Computed values

formula & symmetry & case & method & holes' deformation potential [eV] \\
\hline
tetragonal Be$_{3}$ZnSe$_{4}$ & I$\bar{4}$2m & temperature: 300, bands: hse06, carriers: holes, doping: 19 & strained cells' levels (r2SCAN, without spin-orbit coupling) & 1.7 \\
monoclinic Be$_{4}$ZnS$_{5}$ & Cm & temperature: 300, bands: hse06, carriers: holes, doping: 19 & strained cells' levels (r2SCAN, without spin-orbit coupling) & 3.4 \\